Calculations on MnNi5 [Amm2] with r2SCAN yield a volume of 11 Å³ per atom.

With r2SCAN, we obtain for MnNiAu [Cmcm] a states at Fermi level with spin-orbit coupling of 0.38 per eV per atom.

Calculations on orthorhombic Au₂Cl₃ [Fdd2] with r2SCAN+rVV10 yield an electron density of states mass of 5.5 m_e, an effective density of conduction states at 300 K of 3.2e+20 per cm³, a distance to the next conduction band of its spin of 0.05 eV, a hole mass of 3.7 m_e, a hole density of states mass of 4.3 m_e and an effective density of valence states at 300 K of 2.2e+20 per cm³.

Calculations on orthorhombic PbBiO₂Cl [Cmcm] with r2SCAN + spin-orbit coupling yield a valence spin splitting of 0.00 meV, a valence spin splitting coefficient α of 0.00 eV Å, a conduction spin splitting of 0.00 meV and a conduction spin splitting coefficient α of 0.00 eV Å.

With r2SCAN shifted to the HSE06 gap, we obtain for monoclinic CaIrF₆ [C2/m] a refractive index at 589 nm (at 7° from a) of 1.52, a refractive index at 589 nm (at 32° from b) of 1.56 and a refractive index at 589 nm (at 45° from c) of 1.60.

Calculations on C13H10Cl2O3S [P-1] with r2SCAN+rVV10 yield a mean Bader basin volume (C) of 10.3 Å³, a mean Bader basin volume (H) of 6.4 Å³, a mean Bader basin volume (O) of 17.1 Å³, a mean Bader basin volume (S) of 5.8 Å³ and a mean Bader basin volume (Cl) of 29.9 Å³.

With r2SCAN, we obtain for trigonal K₃NaOs₂O₈ [P3̄m1] a mean electron mass of 12.00 electron masses.

Calculations on tetragonal BaPr₂ZnO₅ [I4/mcm] with r2SCAN yield an electron density of states mass of 0.85 m_e, an effective density of conduction states at 300 K of 2e+19 per cm³, a distance to the next conduction band of 0.91 eV, a hole mass of 1.5 m_e, a hole density of states mass of 2.5 m_e and an effective density of valence states at 300 K of 1e+20 per cm³.

With r2SCAN, we obtain for Ir2WAl [P4/mmm] a unscreened plasma energy of free electrons of 5.90 eV, a sunlight absorbed by an opaque piece of 44 %, a daylight through a 10 nm film of 14 %, a width of hyperbolic range of 0.00 eV and a mean interband ε2 from 800 to 2500 nm of 15.

With r2SCAN, we obtain for orthorhombic La₄SnCSb [Cmcm] a states at the Fermi level per eV per atom of its element (La 5d) of 0.71, a states at the Fermi level per eV per atom of its element (La 4f) of 0.082, a states at the Fermi level per eV per atom of its element (Sn 5s) of 0.007, a states at the Fermi level per eV per atom of its element (Sn 5p) of 0.15, a states at the Fermi level per eV per atom of its element (C 2p) of 0.088 and a states at the Fermi level per eV per atom of its element (Sb 5s) of 0.006.

Calculations on rhombohedral Ba₄Nb₂WO₁₂ [R3m] with r2SCAN shifted to the HSE06 gap yield a refractive index at long wavelengths of 2.14, an electronic permittivity of 4.56, a refractive index at 589 nm of 2.19, a birefringence at long wavelengths of 0.099, a birefringence at 589 nm of 0.108 and a Abbe number of 27.

With r2SCAN+rVV10, we obtain for WMo3Se8 [P-6m2] a hole mass (in the ab plane) of 0.83 m_e and a hole mass (along c) of 5.5 m_e.